Computed values

When RuCl2(CO)3(ads) on Zn-precovered Ru(0001) with an Zn areal density of 15.7 × 10^14 cm⁻² (1.59 nm² cell) is calculated with optB88-vdW//rev-vdW-DF2 (remark: the same calculation in rev-vdW-DF2 missed its lab check on clean surfaces; it may split as it lands; an adsorbed state may be short-lived; the clean surface's cell may differ in width), the change in adsorption energy relative to the clean surface (positive = weaker binding) is 2.41 eV. We ran RPBE//rev-vdW-DF2 on C2H5 adsorbed on Mo(110) precovered with 1.1 PhMe per nm² (1.75 nm² cell) (remark: the same calculation in rev-vdW-DF2 missed its lab check on clean surfaces; the clean surface's cell may differ in width) and found that its change in adsorption energy relative to the clean surface (positive = weaker binding) is 0.14 eV. When N2O(ads) on Cl-precovered Ir(111) with an Cl areal density of 7.8 × 10^14 cm⁻² (1.03 nm² cell) is calculated with rev-vdW-DF2 (remark: this method missed its lab check on clean surfaces; the search may have missed a lower arrangement of the layer; it binds differently on the clean surface), the change in adsorption energy relative to the clean surface (positive = weaker binding) is 0.39 eV.